First-principles data

With HSE06, we obtain for BaSb2As [C2, #5] a calculated VBM–CBM gap of 0.00 eV.
Calculations on cadmium cyanamide [R-3m, #166] with HSE06 yield a calculated E_g (direct) of 3.75 eV.
With the study of doping limits (r2SCAN, against HSE06's band edges), we obtain for K2TlSc3O6 [C2/m, #12] an E_pin(p-type) − E_VBM of 0.28 eV and an n-type Fermi-level pinning position below the conduction band edge of 3.05 eV.
With r2SCAN, we obtain for KBa7Sr7Gd(O2)16 [P1] a modulus of elasticity in shear of 32 GPa and an E of 85 GPa.
With PBEsol, we obtain for NaCaTiNbO6 [R3, #146] a V/N of 11.6 Å³/atom.
With r2SCAN+rVV10, against HSE06's band edges, we obtain for interstitial H in Mg2HgCdSe4 [I-42m] a deepest defect transition level, from the nearer of the VBM and CBM of 0.25 eV, a donor ionisation energy (E_C − E_D) of 0.25 eV, an acceptor ionisation energy (E_A − E_V) of 1.73 eV and a formation energy of H_i⁺ at the VBM of 0.24 eV.
Calculations on LaNiZn [C2/m, #12] with r2SCAN yield a mass density of 7.14 g/cc, a formation energy with respect to competing phases of -19 meV atom⁻¹, a cohesive energy E_c of 3.73 eV atom⁻¹ and a DOS at E_F of 0.64 per eV per atom.
With r2SCAN, we obtain for NiPt3 [R-3m, #166] (remark: the magnetic order is undecided) a magnetic moment of 0.43 μ_B/atom.
With r2SCAN, we obtain for Sm3Si6N11 [P4bm, #100] a mass density of 5.29 g/cc and a formation energy with respect to competing phases of -51 meV atom⁻¹.
Calculations on cubic perovskite lanthanum aluminate with HSE06 yield a ΔH_f of -3.44 eV atom⁻¹. In the lab, La2Al2O6 (R-3c) shows a formation enthalpy of -3588 kJ/mol (298 K).
With r2SCAN, we obtain for the (0001) Hf4Zr15N20 surface [P-3m1, #164] an electron work function of 5.75 eV.
With r2SCAN+rVV10, we obtain for Ac2MgSiN4 [I-4, #82] a ΔH_f of -1.23 eV atom⁻¹.
Calculations on LaTa2Ru3 [P4/mmm, #123] with PBEsol yield a modulus of elasticity in shear of 72 GPa and an E of 189 GPa.
Calculations on LiPtRhO4 [P2/m, #10] with r2SCAN yield a ΔH_f of -1.03 eV atom⁻¹.
With r2SCAN, we obtain for Y4Ir3TaO14 [R-3m, #166] a mass density of 8.36 g/cc, a formation energy with respect to competing phases of 34 meV atom⁻¹ and a cohesive energy E_c of 6.52 eV atom⁻¹.
Calculations on Rb3Rh3Sn4O14 [P1, #1] with r2SCAN yield a mass density of 5.26 g/cc and a cohesive energy E_c of 4.57 eV atom⁻¹.